At the GGA-PBEsol level, Na2TaNbO6 (space group R3, rhombohedral) (pressure: 4 GPa) shows an electron effective mass of 0.62 m_e.
At the RPBE level, Ge4S2SeTe (space group Cm, monoclinic) shows an electron effective mass of 0.24 m_e.
At the SCAN level, SrPbZrTiO6 (space group Pmm2, orthorhombic) ([001] axis strained uniaxially by +1.5%) (remark: doubtful) shows an electron effective mass of 0.91 m_e.
According to WC, NaNS2 (space group Imm2, orthorhombic) has an electron effective mass of 1.69 m_e.
At the GGA-PBEsol level, InGaAl2O6 (space group Cm, monoclinic) ((100)-plane biaxial strain: +4.5%) shows an electron effective mass of 0.28 m_e.
According to vdW-DF-C09, K2S (space group Pnma, orthorhombic) (in the Rb2S lattice) has an electron effective mass of 0.32 m_e.
According to GLLB-SC, a sheet of Ge2SeTe (biaxial strain ε∥ = +1.5%) has an electron effective mass of 0.22 m_e.
According to GGA-PBE, VTaO4 (space group Cmc21, orthorhombic) has an electron effective mass of 1.23 m_e.